First-principles data

amorphous-phase Al2SiO5, reaction Si-O + H2 → Si-H + H-O of one molecule with one Si-O bond, scission of one typical 1.62 Å bond, first shell of attacked Si: 5 O, of departing O: 1 Si + 2 Al, O-centered angles involving this bond 93° and 132° / r2SCAN on r2SCAN+rVV10 geometries (remark: barely checked against measurements; a learned potential made the glass; other bonds change too; probably about 0.2 eV too low, to judge by coupled cluster on molecules; the search is unsure in glasses with a metal; the attacked bond doesn't fully break) / transition-state energy (relative to the free gas and the empty glass) 2.77 eV / activation barrier (from the molecule's lowest state beside the bond) 2.46 eV
a-SiC:H (42 at.% H, Si40C44H60), reaction Si-Si + H2S → Si-SH + H-Si of one molecule with one Si-Si bond, at one 2.39 Å bond picked for a low product, with the attacked Si bonded to 2 C and 2 Si, and the leaving Si to 1 H, 2 C and 1 Si at angles of 98°, 116° and 116° to the bond / r2SCAN on r2SCAN+rVV10 geometries (remark: barely checked against measurements; the glass is a bond-switching model; other bonds change too; probably about 0.2 eV too low, to judge by coupled cluster on molecules) / transition-state energy (relative to the free gas and the empty glass) 2.27 eV / activation barrier (from the molecule's lowest state beside the bond) 1.62 eV
amorphous Zr2Al2O7, reaction Zr-O + NH3 → Zr-NH2 + H-O of one molecule with one Zr-O bond, lowest found in a search over such bonds / r2SCAN+rVV10 (remark: barely checked against measurements; a learned potential made the glass; probably about 0.2 eV too low, to judge by coupled cluster on molecules; the search is unsure in glasses with a metal; the attacked bond doesn't fully break) / transition-state energy (relative to the free gas and the empty glass) 1.03 eV
amorphous-phase Si2N2O, reaction Si-O + H2S → Si-SH + H-O of one molecule with one Si-O bond, single site chosen for a low-energy transition state: bond length 1.63 Å, Si under attack with 3 O and 1 N neighbors, departing O with 2 Si neighbors and a bond angle of 122° / rev-vdW-DF2 on r2SCAN+rVV10 geometries (remark: barely checked against measurements; a learned potential made the glass; probably about 0.2 eV too low, to judge by coupled cluster on molecules; the attacked bond doesn't fully break) / transition-state energy (relative to the free gas and the empty glass) 1.13 eV / activation barrier (from the molecule's lowest state beside the bond) 1.04 eV
silicon-rich amorphous SiN:H containing 13 at.% hydrogen (modeled as Si52N56H16), reaction Si-H + HBr → Si-Br + H2 of one molecule with one Si-H bond, one representative 1.49 Å bond, attacked Si coordinated by 2 H and 2 N, leaving H by 1 Si / r2SCAN on r2SCAN+rVV10 geometries (remark: barely checked against measurements; the glass is a bond-switching model; probably about 0.2 eV too low, to judge by coupled cluster on molecules) / transition-state energy (relative to the free gas and the empty glass) 1.72 eV / activation barrier (from the molecule's lowest state beside the bond) 0.27 eV
Si(100)-(2×1), with one Cl on each dimer atom, etch step (*Si)2(*SiCl)SiCl + Cl(g) → (*Si)(*SiCl)SiCl2 + *Si• (Cl• breaking the Si-Si back bond; biaxially strained by +2%), 1.23 nm² cell / RPBE//r2SCAN+rVV10 (remark: r2SCAN+rVV10 missed its lab check on barriers; a barrierless path may exist; semilocal DFT tends to lower or remove radicals' barriers; the saddle may be that of another motion; without the halogen atom's spin-orbit coupling) / transition-state energy (relative to the separated reactants) 0.08 eV
porous organosilicate glass (SiCOH) with two methyl groups to three Si (modelled as Si27C18O45H54), reaction Si-CH3 + CH3OH → Si-OCH3 + CH4 of one molecule with one Si-CH3 bond, at one 1.84 Å bond picked for a low transition state, with the attacked Si bonded to 3 O and 1 C, and the leaving C to 3 H and 1 Si at angles of 111°, 111° and 112° to the bond / rev-vdW-DF2 on r2SCAN+rVV10 geometries (remark: barely checked against measurements; the glass is a bond-switching model; probably about 0.2 eV too low, to judge by coupled cluster on molecules) / transition-state energy (relative to the free gas and the empty glass) 1.45 eV / activation barrier (from the molecule's lowest state beside the bond) 2.01 eV
a-SiOₓ (x = 1.75, Si40O70 model), reaction Si-O + H2 → Si-H + H-O of one molecule with one Si-O bond, lowest-lying among such bonds considered / rev-vdW-DF2 on r2SCAN+rVV10 geometries (remark: barely checked against measurements; the glass is a bond-switching model; probably about 0.2 eV too low, to judge by coupled cluster on molecules) / transition-state energy (relative to the free gas and the empty glass) 1.84 eV
amorphous Si4O5N2, reaction Si-O + H2 → Si-H + H-O of one molecule with one Si-O bond, mean over 3 typical bonds / rev-vdW-DF2 on r2SCAN+rVV10 geometries (remark: barely checked against measurements; a learned potential made the glass; probably about 0.2 eV too low, to judge by coupled cluster on molecules; at some sites the attacked bond doesn't fully break) / transition-state energy (relative to the free gas and the empty glass) 2.57 eV / activation barrier (from the molecule's lowest state beside the bond) 2.58 eV
NH2/NH-terminated a-Si3N4 (4.3 NH2 nm⁻², 4.3 NH nm⁻²), etch step (*N)2(*NH)Si(NH2) + HF(g) + HF(g) → (*N)2SiF(NH2)···*NH2 + HF(g) (HF adding across the Si-N back bond (to *NH), with a second HF as the proton's relay), Si centre, initial d(Si–N) = 1.71, 1.71, 1.81, 1.85 Å, 1.16 nm² cell / r2SCAN+rVV10 (remark: this method missed its lab check on barriers; a higher saddle may lie on the way; its edge-sharing tetrahedra may be unusually reactive; one patch of a glass that a learned potential made; one site of one small amorphous model; other bonds change too; the saddle covers only a later part of the step; the surface is metastable, as it has a lower form) / transition-state energy (relative to the separated reactants) -0.78 eV
amorphous-phase As2Se3, reaction Se-Se + HCl → Se-Cl + H-Se of one molecule with one Se-Se bond, one bond chosen as typical (2.35 Å), attacked Se coordinated by 1 Se and 1 As, leaving Se by 1 Se and 1 As, angle to the bond 103° / rev-vdW-DF2 on r2SCAN+rVV10 geometries (remark: barely checked against measurements; a learned potential made the glass; other bonds change too; probably about 0.2 eV too low, to judge by coupled cluster on molecules) / transition-state energy (relative to the free gas and the empty glass) 1.17 eV / activation barrier (from the molecule's lowest state beside the bond) 1.39 eV
bond-switch-generated a-SiO2 of normal density, reaction Si-O + HCl → Si-Cl + H-O of one molecule with one Si-O bond, one typical bond, r = 1.62 Å, θ(Si–O–Si) = 127°, nearest neighbors of attacked Si: 4 O, of leaving O: 2 Si / rev-vdW-DF2 on r2SCAN+rVV10 geometries (remark: barely checked against measurements; the glass is a bond-switching model; probably about 0.2 eV too low, to judge by coupled cluster on molecules; the highest of 2 saddles) / transition-state energy (relative to the free gas and the empty glass) 1.94 eV / activation barrier (from the molecule's lowest state beside the bond) 2.20 eV